compound	space group	functional	average volume per atom [Å3/atom]
FeCoMn	Pnma, #62	r2SCAN meta-GGA	10.0